Simulation summary

## SnTiSiO6 in P1
LAK results
remark: doubtful: it includes the strain energy of another functional's geometry
ΔH_f: -2.63 eV/atom

## Cu3Sn in P63/mmc
r2SCAN meta-GGA results
ΔH_f: 0.03 eV/atom
experiment: Cu3Sn (orthorhombic Cu3Ti type, Pmmn): formation enthalpy = -32.8 kJ/mol